DFT results

At the r²SCAN+rVV10 level, amorphous As28Ge21Te29Se22 (remark: a learned potential made the glass; this method failed its lab check; its conductivities tend to be low) shows a kAF (T = 100 K) of 0.127 W/(m K), a kAF (T = 150 K) of 0.133 W/(m K), a kAF (T = 200 K) of 0.136 W/(m K), a kAF (T = 250 K) of 0.137 W/(m K), a kAF (T = 400 K) of 0.139 W/(m K) and a kAF (T = 500 K) of 0.139 W/(m K).
According to r²SCAN+rVV10, amorphous Al0.74Sr0.15Zr0.11O1.48 (remark: a learned potential made the glass; this method failed its lab check; its conductivities tend to be low) has a kAF (T = 100 K) of 0.451 W/(m K), a kAF (T = 150 K) of 0.667 W/(m K), a kAF (T = 200 K) of 0.827 W/(m K), a kAF (T = 250 K) of 0.944 W/(m K), a kAF (T = 400 K) of 1.14 W/(m K) and a kAF (T = 500 K) of 1.21 W/(m K).
At the r²SCAN+rVV10 level, amorphous Si0.38Se0.62 (remark: a learned potential made the glass; this method failed its lab check; its conductivities tend to be low) shows a kAF (T = 100 K) of 0.136 W/(m K), a kAF (T = 150 K) of 0.153 W/(m K), a kAF (T = 200 K) of 0.163 W/(m K), a kAF (T = 250 K) of 0.170 W/(m K), a kAF (T = 400 K) of 0.179 W/(m K) and a kAF (T = 500 K) of 0.182 W/(m K).
According to r²SCAN+rVV10, amorphous In0.19Sb0.49Te0.32 (remark: a learned potential made the glass; this method failed its lab check; its conductivities tend to be low) has a kAF (T = 600 K) of 0.171 W/(m K).
At the r²SCAN+rVV10 level, amorphous AlHfSiOxNy (Al:Hf:Si = 55:24:21, O:N = 72:28) (remark: a learned potential made the glass; this method failed its lab check; its conductivities tend to be low) shows a kAF (T = 600 K) of 1.14 W/(m K).
At the r²SCAN+rVV10 level, amorphous Al50Sr32Ti18 oxide (remark: a learned potential made the glass; this method failed its lab check; its conductivities tend to be low) shows a kAF (T = 100 K) of 0.428 W/(m K), a kAF (T = 150 K) of 0.586 W/(m K), a kAF (T = 200 K) of 0.696 W/(m K), a kAF (T = 250 K) of 0.774 W/(m K), a kAF (T = 400 K) of 0.905 W/(m K) and a kAF (T = 500 K) of 0.948 W/(m K).
At the r²SCAN+rVV10 level, amorphous In0.5Ga0.23Sn0.18Zn0.09O1.545 (remark: a learned potential made the glass; this method failed its lab check; its conductivities tend to be low) shows a kAF (T = 600 K) of 0.905 W/(m K).
According to r²SCAN+rVV10, amorphous Ti0.74Ta0.19Ba0.07O2.025 (remark: a learned potential made the glass; this method failed its lab check; its conductivities tend to be low) has a kAF (T = 600 K) of 1.13 W/(m K).
According to r²SCAN+rVV10, amorphous Al64Sr22Hf7Si7 oxide (remark: a learned potential made the glass; this method failed its lab check; its conductivities tend to be low) has a kAF (T = 600 K) of 1.05 W/(m K).
At the r²SCAN+rVV10 level, amorphous Si0.5B0.3P0.2O1.95 (remark: a learned potential made the glass; this method failed its lab check; its conductivities tend to be low) shows a kAF (T = 600 K) of 0.971 W/(m K).
According to r²SCAN+rVV10, amorphous Al0.92Sc0.08O1.5 (remark: a learned potential made the glass; this method failed its lab check; its conductivities tend to be low) has a kAF (T = 600 K) of 1.86 W/(m K).
According to r²SCAN+rVV10, amorphous Si82Mg18 oxynitride with 15% N (remark: a learned potential made the glass; the cells have voids; this method failed its lab check; its conductivities tend to be low) has a kAF (T = 600 K) of 1.21 W/(m K).
According to r²SCAN+rVV10, amorphous Si–B–C–H (55 at.% Si, 29 at.% B, 5 at.% C and 11 at.% H, 2.268 g/cm3) (remark: a learned potential made the glass; this method failed its lab check; its conductivities tend to be low) has a kAF (T = 600 K) of 0.767 W/(m K).
At the r²SCAN+rVV10 level, amorphous Si24Se50Te26 (remark: a learned potential made the glass; this method failed its lab check; its conductivities tend to be low) shows a kAF (T = 600 K) of 0.129 W/(m K).
At the r²SCAN+rVV10 level, amorphous Hf0.76Al0.12Zr0.12O1.94 (remark: a learned potential made the glass; this method failed its lab check; its conductivities tend to be low) shows a kAF (T = 600 K) of 1.05 W/(m K).
At the r²SCAN+rVV10 level, amorphous In0.63Ga0.29Sn0.08O1.54 (remark: a learned potential made the glass; this method failed its lab check; its conductivities tend to be low) shows a kAF (T = 100 K) of 0.442 W/(m K), a kAF (T = 150 K) of 0.581 W/(m K), a kAF (T = 200 K) of 0.676 W/(m K), a kAF (T = 250 K) of 0.741 W/(m K), a kAF (T = 400 K) of 0.841 W/(m K) and a kAF (T = 500 K) of 0.870 W/(m K).
At the r²SCAN+rVV10 level, amorphous Al71Si15Ca14 oxide (remark: a learned potential made the glass; this method failed its lab check; its conductivities tend to be low) shows a kAF (T = 100 K) of 0.509 W/(m K), a kAF (T = 150 K) of 0.764 W/(m K), a kAF (T = 200 K) of 0.951 W/(m K), a kAF (T = 250 K) of 1.09 W/(m K), a kAF (T = 400 K) of 1.31 W/(m K) and a kAF (T = 500 K) of 1.39 W/(m K).
According to r²SCAN+rVV10, amorphous Zr0.52Ba0.33Hf0.15O1.67 (remark: a learned potential made the glass; this method failed its lab check; its conductivities tend to be low) has a kAF (T = 100 K) of 0.355 W/(m K), a kAF (T = 150 K) of 0.475 W/(m K), a kAF (T = 200 K) of 0.561 W/(m K), a kAF (T = 250 K) of 0.620 W/(m K), a kAF (T = 400 K) of 0.711 W/(m K) and a kAF (T = 500 K) of 0.738 W/(m K).
According to r²SCAN+rVV10, amorphous Sb24Ge6Se70 (remark: a learned potential made the glass; this method failed its lab check; its conductivities tend to be low) has a kAF (T = 600 K) of 0.148 W/(m K).
According to r²SCAN+rVV10, amorphous B-Si (40 at.% Si, balance B, 2.282 g/cm3) (remark: a learned potential made the glass; this method failed its lab check; its conductivities tend to be low) has a kAF (T = 600 K) of 0.901 W/(m K).
At the r²SCAN+rVV10 level, amorphous Sb0.53Te0.28S0.19 (remark: a learned potential made the glass; this method failed its lab check; its conductivities tend to be low) shows a kAF (T = 600 K) of 0.159 W/(m K).
According to r²SCAN+rVV10, amorphous Al0.39Hf0.37Zr0.24O1.805 (remark: a learned potential made the glass; this method failed its lab check; its conductivities tend to be low) has a kAF (T = 600 K) of 1.12 W/(m K).
At the r²SCAN+rVV10 level, amorphous In0.6Zn0.4O1.3 (remark: a learned potential made the glass; this method failed its lab check; its conductivities tend to be low) shows a kAF (T = 100 K) of 0.453 W/(m K), a kAF (T = 150 K) of 0.584 W/(m K), a kAF (T = 200 K) of 0.673 W/(m K), a kAF (T = 250 K) of 0.733 W/(m K), a kAF (T = 400 K) of 0.822 W/(m K) and a kAF (T = 500 K) of 0.848 W/(m K).
At the r²SCAN+rVV10 level, amorphous Hf42Al25La21Zr12 oxide (remark: a learned potential made the glass; this method failed its lab check; its conductivities tend to be low) shows a kAF (T = 600 K) of 0.949 W/(m K).
At the r²SCAN+rVV10 level, amorphous Si–C–H (64 at.% Si, 11 at.% C and 25 at.% H, 2.160 g/cm3) (remark: a learned potential made the glass; the alloy has partly unmixed; this method failed its lab check; its conductivities tend to be low) shows a kAF (T = 600 K) of 0.673 W/(m K).
According to r²SCAN+rVV10, amorphous As0.12Sb0.31Te0.05Se0.52 (remark: a learned potential made the glass; this method failed its lab check; its conductivities tend to be low) has a kAF (T = 600 K) of 0.165 W/(m K).
At the r²SCAN+rVV10 level, amorphous Al52Ca35Si13 oxide (remark: a learned potential made the glass; this method failed its lab check; its conductivities tend to be low) shows a kAF (T = 100 K) of 0.514 W/(m K), a kAF (T = 150 K) of 0.730 W/(m K), a kAF (T = 200 K) of 0.875 W/(m K), a kAF (T = 250 K) of 0.975 W/(m K), a kAF (T = 400 K) of 1.13 W/(m K) and a kAF (T = 500 K) of 1.18 W/(m K).
According to r²SCAN+rVV10, amorphous B0.68Na0.17P0.15O1.48 (remark: a learned potential made the glass; this method failed its lab check; its conductivities tend to be low) has a kAF (T = 600 K) of 0.904 W/(m K).
According to r²SCAN+rVV10, amorphous Hf0.7Sr0.19Zr0.11O1.81 (remark: a learned potential made the glass; this method failed its lab check; its conductivities tend to be low) has a kAF (T = 600 K) of 0.871 W/(m K).
At the r²SCAN+rVV10 level, an amorphous solid of 10.0% As, 30.0% Cu, 6.0% Se, 54.0% Te by atoms (remark: a learned potential made the glass; this method failed its lab check; its conductivities tend to be low) shows a kAF (T = 600 K) of 0.198 W/(m K).
At the r²SCAN+rVV10 level, amorphous Sn0.65Ga0.29In0.06O1.82 (remark: a learned potential made the glass; this method failed its lab check; its conductivities tend to be low) shows a kAF (T = 600 K) of 0.995 W/(m K).
According to r²SCAN+rVV10, amorphous Ag5Se95 (remark: a learned potential made the glass; this method failed its lab check; its conductivities tend to be low) has a kAF (T = 100 K) of 0.136 W/(m K), a kAF (T = 150 K) of 0.142 W/(m K), a kAF (T = 200 K) of 0.144 W/(m K), a kAF (T = 250 K) of 0.145 W/(m K), a kAF (T = 400 K) of 0.146 W/(m K) and a kAF (T = 500 K) of 0.147 W/(m K).